Calculated properties

crystal & space group & system & functional & remark & substitution energy [eV] \\
\hline
2H-niobium diselenide & - & arsenic atom occupying a selenium lattice site ($\mathrm{As_{Se}}$), 1 in 16 & r2SCAN+D3(BJ) & - & 1.66 \\
vanadium nickel gallium carbide (V$_{4}$NiGaC$_{2}$) & P$\bar{6}$m2 & aluminum atom occupying a gallium lattice site ($\mathrm{Al_{Ga}}$), 1 in 4 & r²SCAN & - & -0.01 \\
In5GaAsSb5 & P3m1 & Te substituting for As, 1 in 4 & r2SCAN+rVV10 & doubtful & 0.14 \\
Sc-Ti-Mn compound ScTiMn$_{4}$ & F$\bar{4}$3m & tantalum atom occupying a scandium lattice site ($\mathrm{Ta_{Sc}}$), 1 in 4 & GGA-PBEsol & - & -0.35 \\
C15 TaV$_{2}$ & Fd$\bar{3}$m & indium atom occupying a tantalum lattice site ($\mathrm{In_{Ta}}$), 1 in 8 & GGA-PBEsol & - & 0.90 \\
H3Sn2PCO3Cl2 & P-1 & Ge substituting for P, 1 in 4 & optB88-vdW & doubtful: it includes the strain energy of another functional's geometry & 3.41 \\
tin gallium fluoride (SnGaF$_{5}$) & C2/c & thallium atom occupying a tin lattice site ($\mathrm{Tl_{Sn}}$), 1 in 4 & r²SCAN & doubtful: it includes the strain energy of another functional's geometry & 1.48 \\
Cu$_{2}$InSeS$_{2}$ & Cc & tellurium atom occupying a selenium lattice site ($\mathrm{Te_{Se}}$), 1 in 6 & r2SCAN+rVV10 & doubtful: it includes the strain energy of another functional's geometry & 0.47 \\
Sr-Zn-Ga compound SrZnGa & P6$_{3}$/mmc & cadmium atom occupying a zinc lattice site ($\mathrm{Cd_{Zn}}$), 1 in 8 & DFT-LDA & doubtful: it includes the strain energy of another functional's geometry & -0.10 \\
Al6Ge5 & R-3c & Bi substituting for Al, 1 in 24 & rev-vdW-DF2 & doubtful: it includes the strain energy of another functional's geometry & 1.56 \\
alpha-ThSi2-type LaGe2 & I41/amd & As substituting for Ge, 1 in 20 & HSE & - & -0.30 \\
InSbSe & - & Pb substituting for Sb (site 2 of 2) in a sheet, 1 in 12 & DFT-LDA & doubtful: it includes the strain energy of another functional's geometry & 0.99 \\